Computed values

Task: estimate the PBE0-D3(BJ)//ωB97X-D3(BJ) result for the gas-phase dissociative electron attachment e⁻ + Si(NH2)(NMe2)2 → Si(NH2)(NMe2) + NMe2⁻ (remark: not checked against measurements).
Answer: 0 K thermochemical threshold energy 1.49 eV

Q: What does a collision-limit estimate on ωB97M-V//PBE0-D3(BJ) give for the gas-phase reaction CrO2Br2 → CrO2Br + Br (remark: not checked against measurements; unsure, as CCSD(T) disagrees)?
A: The maximum possible log10 k∞ at 200 °C, k∞ in s⁻¹ is -4.7, the maximum possible log10 k∞ at 300 °C, k∞ in s⁻¹ is -0.9 and the maximum possible log10 k∞ at 400 °C, k∞ in s⁻¹ is 1.8.

Task: estimate the HSE06 ΔSCF on r2SCAN geometries result for a Zn atom (neighbours O at 1.91, 1.95, 2.05 and 2.22 Å; nearest metal Ga at 2.90 Å) in amorphous 2:1:3 indium-gallium-zinc oxide (quenched, defect-free, sample ID 2) (remark: not checked against measurements; a learned potential made the glass).
Answer: ΔBE(Zn 2p) relative to the Zn mean in the defect-free film 0.90 eV

Q: What does rev-vdW-DF2 give for the reaction CHCHCCHCHC* → CCHCHC* + C2H2* on Co(0001) (remark: this method missed its lab check)?
A: The activation barrier relative to the adsorbed reactant is 0.80 eV.

Q: What does r2SCAN+rVV10 give for the reaction Si-O + HCl → Si-Cl + H-O of one molecule with one Si-O bond in fluorosilicate glass (SiOF) with 7% F (modelled as Si36F8O68) (at one 1.63 Å bond picked for a low transition state, with the attacked Si bonded to 4 O, and the leaving O to 2 Si at an angle of 132° to the bond, in the product) (remark: the glass is a bond-switching model)?
A: The d(Si–O) between the attacked and leaving atoms is 2.97 angstrom, the separation between the Si under attack and the incoming molecule's Cl is 2.06 angstrom, the interatomic distance between the reacting molecule's Cl and the migrating H is 2.37 angstrom and the internuclear distance r from the migrating H to the leaving-group O is 0.97 angstrom.

Q: What does r2SCAN meta-GGA give for F_{i} in silicon carbodiimide nitride (Si2CN4) (Aea2)?
A: The closest fluorine–silicon distance, charge state -1 is 1.72 angstrom.

Q: What does HSE06-D3(BJ)//r2SCAN+rVV10 give for the reaction SnCl4(g) + H* → SnCl3* + HCl(g) (exchange with a surface group; the two bonds swap partners) at a surface Si atom on Si(110) surface covered with adsorbed hydrogen (1.25 nm² surface cell) (remark: not checked against measurements)?
A: The barrier height referenced to the adsorbed state is 1.84 eV, the ΔE‡ measured from the infinitely separated reactants is 1.36 eV, the activation energy of the reverse reaction starting from the adsorbed products is 1.97 eV and the overall kinetic barrier for reaction and desorption (largest cumulative climb between any state and a later one) is 1.84 eV.

Task: estimate the HSE06-D3(BJ) on r2SCAN+rVV10 geometries result for the system of one Ne atom and a single unsupported 1H-WSe2 sheet without defects (remark: r2SCAN+rVV10 missed its lab check on the few such cases measured; partly strain, at r2SCAN+rVV10's lattice constant).
Answer: permeation TS energy (gas-phase reference) 7.95 eV, translocation barrier measured from the physisorption minimum 7.98 eV and energy barrier from the in-pore well to the highest point of the permeation path 0.167 eV

Task: estimate the HSE06 (relaxed in HSE06) result for H_i in a melt-quenched a-InGaZnO4 model, dT/dt = -270 K/ps during the quench (remark: a learned potential made the glass; not checked against measurements).
Answer: SD over sites of the lowest one-hop proton transfer barrier to another O, charge state +1 0.29 eV

Task: estimate the HSE06+D3(BJ) + transition-state theory with a kT/h prefactor result for a near-interface oxygen vacancy in the a-Al2O3/SnO(001) stack (2.7 Å into the SnO from interface 1, total charge +1, reaction: H in the O vacancy → the vacancy + H on a nearby anion) (remark: one path at one site in one model; not checked against measurements).
Answer: log10 of the ZPE-corrected forward rate constant in s⁻¹ at 125 °C -6.9, log10 of the ZPE-corrected forward rate constant in s⁻¹ at 400 °C 1.4, log10(k_reverse [s⁻¹]) at 125 °C, incl. ZPE 7.8 and log10(k_reverse [s⁻¹]) at 400 °C, incl. ZPE 10.1

Q: What does LAK on r2SCAN geometries give for an O atom (bonded to 1 In and 2 Ga at 1.81 to 2.32 Å) in a-InGaO (In:Ga = 1:5) (quenched, defect-free, sample ID 2) (remark: such values missed their lab check; a learned potential made the glass; the sign means little, as η is near 1)?
A: The ¹⁷O QCC (C_Q) is 4.02 MHz.

Q: What does r2SCAN+rVV10 give for one Ag adatom on unsupported graphene with one missing C atom, under 6% biaxial tension (at the energy maximum along the penetration reaction coordinate)?
A: The out-of-plane distance from the centre plane of the sheet is 0.00 angstrom, the net atomic charge of Ag from Bader analysis is 0.45 e, the Hirshfeld magnetic moment of Ag is 0.62 Bohr magnetons, the net spin moment is 3 Bohr magnetons, the minimum Ag–C distance is 1.93 angstrom and the E_def(sheet) is 0.68 eV.

Task: estimate the HSE06 hybrid DFT result for monoclinic P21/c ZrO2 co-doped with Sc (12.5%) and Nb (12.5%) on the cation sublattice (stress-free, Zr24Sc4Nb4O64 SQS supercell, one configuration) (remark: not checked against measurements).
Answer: calculated energy gap (counting any defect levels) 4.46 eV

Task: estimate the r2SCAN meta-GGA result for boron trapped by the nickel vacancy in trinickel aluminide (Ni3Al) (Pm-3m) (boron with 5 Ni in its first coordination shell) (remark: run without spin, though r2SCAN would give the crystal moments).
Answer: q_Bader(B) -0.13 e and Bader atomic volume of boron 8.3 Å3

Q: What does scalar-relativistic r2SCAN give for a pair of neutral Cr and In atoms in vacuum (minimum-energy electronic state among those found)?
A: The highest occupied one-electron energy level at an internuclear separation of 1.2 Å is -4.47 eV, the highest occupied one-electron energy level at an internuclear separation of 1.3 Å is -4.47 eV, the highest occupied one-electron energy level at an internuclear separation of 1.4 Å is -4.07 eV, the highest occupied one-electron energy level at an internuclear separation of 1.5 Å is -3.79 eV, the highest occupied one-electron energy level at an internuclear separation of 1.6 Å is -4.09 eV and the highest occupied one-electron energy level at an internuclear separation of 1.8 Å is -3.77 eV.

Q: What does r2SCAN + T-matrix and Boltzmann transport give for Al_{Zn} in wurtzite zinc oxide (P6_3mc) (defect charge +1, conc. 1E20 cm-3, w/o free-carrier scattering, directional avg.) (remark: this method missed its lab check on dopants that give free carriers; the defect's scattering is probably a little low)?
A: The reduction in lattice thermal conductivity at room temperature is 17 % and the Δ(1/κ) at room temperature is 4.3 m K/kW.

Task: estimate the LAK on r2SCAN geometries result for aluminum-doped R3m InGaZnO4 with a dopant concentration of 3.1×10²¹ cm⁻³ (25% of the gallium sites) (Ga and Zn on separate crystal planes, periodically arranged neutral dopants, cell fixed to the undoped r2SCAN one, spin-orbit interaction omitted) (remark: not checked against measurements).
Answer: free carriers per dopant in the host bands 0.00

Q: What does r2SCAN+rVV10 give for Hf(OEt)4 adsorbed on Ru(0001), with a quarter layer of O in hcp hollows (2×2) (undissociated, 0.57 molecules/nm²) (remark: not checked against measurements; counts from the monomer, though the vapour can be largely dimers)?
A: The energy of adsorption, negative when adsorption is favorable is -3.24 eV.

Q: What does LAK on r2SCAN geometries give for N-doped Si3Ge (P-4m2, 1.5×10²¹ cm⁻³, 12.5% of Ge sites substituted) (ordered alloy, periodic array of neutral dopants, at the undoped r2SCAN lattice, site symmetry m, no spin-orbit coupling) (remark: not checked against measurements; another form is close in energy, and other methods may prefer it)?
A: The shift of the valence band maximum on doping, referenced to the host atomic cores is -0.074 eV, the unfolded weight at the valence band edge Ev is 80 %, the N-projected weight of the valence-band edge is 3.2 %, the difference in valence band edge energy between spin channels (minority minus majority) is -0.023 eV, the shift of the conduction band minimum on doping, referenced to the host atomic cores is -0.107 eV and the retained spectral weight at the conduction band minimum (CBM) is 51 %.

Task: estimate the r2SCAN ΔSCF on r2SCAN+rVV10 geometries result for a C atom (in C2H5Zn; bonded to 3 H and C) of reacted ZnEt2 (split into C2H5Zn (on Rh) and C2H5 (on Rh)) on bare Rh(111) surface (θ = 1.01 nm⁻²) (remark: its lab check passed, but had no case like this; other products may be lower; the hole is probably overscreened in this small cell; a charge-transfer final state, so the main line may lie higher).
Answer: Fermi-referenced C 1s XPS binding energy calibrated to a single measured peak 284.29 eV

Q: What does one-shot HSE06 on r2SCAN+rVV10 orbitals and geometries give for a free-standing (-101) film of 3 cation layers cut from monoclinic (P21/c) HfO2 (bare) (remark: not checked against measurements; the film left that phase as it relaxed, and what it became depends on the search; the k-mesh can miss a band edge)?
A: The ionisation potential averaged over the two faces is 7.98 eV, the electron affinity E_vac − EC (avg. of both sides) is 2.24 eV and the calculated energy gap (counting any surface states) is 5.74 eV.

Q: What does PBEsol (partly with r2SCAN force constants) + T-matrix and Boltzmann transport give for Ca on In's site in zinc-blende InAs (F-43m) (charge -1, no free-carrier scattering, 1e20 defects/cm³) (remark: the same calculation in r2SCAN missed its lab check on dopants that give free carriers; the defect's scattering is probably a little low; the host's gap nearly or wholly closes in this functional)?
A: The kL (T = 200 K) is 13.2 W/m-K, the kL (T = 400 K) is 7.49 W/m-K and the kL (T = 600 K) is 5.18 W/m-K.

Q: What does ωB97M(2)//PBE0-D3(BJ) give for the gas-phase reaction SiH(CH3)3 → SiH(CH3)2 + CH3 (remark: not checked against measurements)?
A: The molar enthalpy of reaction at 298 K is 388.8 kJ/mol.

Q: What does DD-PBE0 on HSE06 geometries give for a vacancy of O in rutile TiO2 (P42/mnm) (charge 0, spin 1, about C1 symmetry, nucleus: Ti with 6 O at 1.98 to 2.05 Å, 5.45 Å from the atom with the most spin) (remark: hardly checked against measurements for such a metal; the orbital term is left out, and may be large)?
A: The A_dip(⁴⁷Ti) (A∥ = A_iso + 2A_dip) is 5.22 MHz.

Task: estimate the ωB97X-D3(BJ) result for the gas-phase ligand exchange RuCp2 + AlH3 → RuHCp + AlH2Cp.
Answer: TS entropy at 298 K and 1 bar relative to separated reactants (singlet pathway, step 1 of 2) -133.1 J/(mol K) and zero-point part of the activation enthalpy with respect to the separated reactants in step 1 of the 2-step singlet mechanism 5.5 kJ/mol

Q: What does r2SCAN meta-GGA give for a Ga atom (neighbours O at 1.86, 1.94, 1.97 and 2.14 Å; H at 1.61 Å; nearest metal Ga at 2.94 Å; 1.61 Å from the defect) at an O vacancy holding one H (charge +1; as H on metal; the missing O was bonded to 3 Ga; nearest metals Ga at 1.9 Å, Ga at 2.3 Å, Ga at 2.3 Å, Zn at 2.5 Å and Ga at 3.4 Å) in amorphous In-Ga-Zn oxide (In:Ga:Zn = 1:2:1) (remark: not checked against measurements; a learned potential made the glass; without the cell's charged background, about 0.2 eV higher per unit of positive charge; with the core hole its sign may differ)?
A: The Ga 1s BE shift (initial state only) vs. mean Ga BE of the defect-free film is -0.13 eV and the Ga 1s BE shift (initial state only, same atom, defective minus pristine) is 0.08 eV.

Task: estimate the r2SCAN+rVV10 result for tetragonal (P42/nmc) Hf0.5Zr0.5O2 with Co on 6.25% of the cation sites and compensating vacancies on 3.12% of the O sites (stress-free, one quasi-random Hf15Zr15Co2O62 cell) (remark: not checked against measurements).
Answer: mean electronic dielectric constant 4.90

Task: estimate the scalar-relativistic r2SCAN result for an isolated pair of neutral Ge and Y atoms (lowest electronic state found, positive if the Y end is positive).
Answer: dipole at 0.7 Å internuclear separation 3.71 D, dipole at 0.8 Å internuclear separation 4.75 D, dipole at 0.9 Å internuclear separation 5.01 D, dipole at 1 Å internuclear separation 5.11 D, dipole at 1.1 Å internuclear separation 5.13 D and dipole at 1.2 Å internuclear separation 5.13 D

Q: What does r2SCAN meta-GGA give for B33 AlZr (remark: not checked against measurements)?
A: The area fraction of open FS sheets is 75 % and the fraction of the total Fermi surface area in closed hole pockets is 24 %.

Q: What does PBE0-D3(BJ)//ωB97X-D3(BJ) give for gaseous NbOF2 (name: difluorooxoniobium) (remark: not checked against measurements)?
A: The ionization energy without geometry relaxation is 9.22 eV, the adiabatic IE is 8.82 eV, the EA_vert is 1.34 eV, the electron affinity E(optimized neutral) − E(optimized anion) is 1.43 eV and the negative-ion vertical detachment energy is 1.53 eV.

Task: estimate the HSE06 hybrid DFT result for interstitial H near the interface of pseudomorphic Si0.75Ge0.25 on Si(001) (in the Si0.75Ge0.25, 4.1 Å from interface 1, relaxed at charge +1 with bonds to 1 Ge + 1 Si and at charge -1 with bonds to 1 Si) (remark: one site in one model; this method missed its lab check).
Answer: Hubbard U of the defect level, U_eff, with q = 0 as the middle charge state -0.42 eV

Q: What does r2SCAN+rVV10 give for HfCp(NMe2)3 adsorbed on 4H-SiC(0001), with one OH on each top Si atom (undissociated, 1.02 molecules/nm²) (remark: an idealized termination)?
A: The closest-contact distance between adsorbate N and surface H atoms not bonded to each other is 2.42 angstrom, the largest-magnitude change in Hf-C bond length on adsorption (signed) is -0.065 angstrom, the largest-magnitude change in Hf-N bond length on adsorption (signed) is 0.030 angstrom and the largest-magnitude change in C-N bond length on adsorption (signed) is 0.013 angstrom.